We ran DFT-LDA on KCdSbCl6 in P312, #149 (-3% isotropic strain within the (0001) plane) and found that its calculated band gap is 3.34 eV.

When Ta2Zr3VN6 in P-6m2 is calculated with DFT-LDA (remark: doubtful: it includes the strain energy of another functional's geometry), the energy of formation is -1.72 eV/atom.

When GaAl2P2Sb in I-4m2, #119 (at 4 GPa) is calculated with SCAN, the volume is 22.0 Å³/atom.

When AuCu5Ga2 in I4/mmm, #139 is calculated with r2SCAN+SOC, the energy of formation is -0.08 eV/atom.